First-principles data

At the r²SCAN shifted to the HSE06 gap level, KLiHg2F8 (P-1, no. 2) shows a refractive index in the long-wavelength limit of 1.80, a high-frequency dielectric constant ε_∞ of 3.23, a refractive index at a wavelength of 589 nm of 2.15, a zero-frequency electronic birefringence Δn(0) of 0.508, an optical anisotropy Δn (589 nm) of 1.100 and a direct optical absorption onset E_onset at 1 μm⁻¹ of 2.31 eV.